DFT results

At the DFT (r2SCAN) level, a (013)-oriented GaPd2 surface (space group Pnma, No. 62) (slab: large) shows an E_ad of H using r²SCAN of -0.42 eV, an E_ad of S using r²SCAN of -1.18 eV and a r2SCAN-calculated ΔΔE_ads(H − S) of 0.76 eV. At the DFT (r2SCAN) level, the (112) surface of UNiGa5 (space group P4/mmm) (slab: large) shows an E_ad of H using r²SCAN of -0.32 eV.